Calculated properties

## amorphous In-Ga-Zn oxide (In:Ga:Zn = 1:3:2), In atom (neighbours O at 2.10, 2.12, 2.15 and 2.21 Å; H at 1.80 Å; nearest metal Zn at 3.03 Å; 1.8 Å from the defect) at an O vacancy with one H 2.4 Å away (charge 0; as H on metal; the missing O was bonded to 2 In, 1 Ga and 1 Zn; the metals nearest to the vacant site are In at 2.0 Å, In at 2.1 Å, Ga at 2.2 Å, Zn at 2.5 Å and Zn at 3.6 Å)
LAK on r²SCAN geometries results
remark: not checked against measurements; a learned potential made the glass; the isotropic part lacks core polarization; this form is never the stable one in HSE06
isotropic hyperfine constant A_iso of ¹¹⁵In: 88.0 MHz
¹¹⁵In hyperfine coupling tensor principal component (smallest in magnitude): 80.0 MHz
principal ¹¹⁵In hyperfine coupling constant of intermediate magnitude: 80.0 MHz
principal ¹¹⁵In hyperfine coupling constant of greatest magnitude: 102 MHz